Computed values

- Ga6AlN3As4 in No. 160, cell parameters taken from In6AlN3As4: PBEsol density of electronic states g(E) within roughly 0.4 eV on either side of the Fermi level 0.381 states/eV per atom
- nitrosyl chloride in No. 62: LDA bulk modulus 20 GPa
- Ba2RuFeO6 in P4/mmm, P4/mmm order with 33% unlike pairs: HSE06 magnetic moment per atom 0.75 μB per atom
- Mn2Ag3 in No. 139: r2SCAN (remark: not the ground state) magnetic moment per atom 1.73 μB per atom
- SnSi5 in No. 155: GAM bulk modulus 81 GPa
- calcium fluoride in No. 225, +1% uniaxial deformation along [111]: TASK average electron effective mass 2.22 m_e
- CdHfN2 in No. 141: HSEsol computed minimum direct band gap 2.696 eV, harmonic average of the effective mass of holes over crystal directions 0.544 m_e
- Hf4InGa in No. 12: PBEsol (remark: doubtful: the average over energy may be far from the value at the Fermi level itself, and can even change the other way) density of electronic states g(E) within roughly 0.2 eV on either side of the Fermi level 0.594 states/eV per atom
- Sr2La2NiW2O12 in No. 166: PBEsol volume 12.3 Å³/atom
- ZnHg4Se2Te3 in No. 119, (001) in-plane biaxial strain of +0.5%: MACE-MPA-0 (machine-learned potential) volume 33.3 Å³/atom
- VWRu2Ni4Si10 in No. 5: HSE06 (remark: doubtful: it includes the strain energy of another functional's geometry) heat of formation -0.36 eV atom⁻¹
- Ca3HfMoO7 in I4mm: PBEsol volume 13.1 Å³/atom
- Ta6NiAl in No. 200: HSE06 bulk modulus 199 GPa
- Ba2GaNbO6 in No. 123: MACE-MPA-0 (machine-learned potential) elastic stiffness c44 87.11 GPa, Poisson's ratio from the Hill-averaged bulk and shear moduli 0.253, isotropic aggregate VP 6.166 km/s, S-wave velocity of the polycrystalline material 3.545 km/s, Debye temperature (elastic) 487.8 K
- Mg2Ni10As3P in No. 5, +3% biaxial (010) strain at constant perpendicular cell length: r2SCAN ⟨dNN⟩ 2.338 angstrom, distance from nickel to the closest atom in its first coordination shell 2.194 angstrom, largest Ni–ligand distance in the first coordination shell 2.778 angstrom
- Ta2Re2STe7 in No. 156: TASK density of electronic states g(E) within roughly 0.4 eV on either side of the Fermi level 0.335 states/eV per atom, largest atomic spin magnetic moment 1.110 Bohr magnetons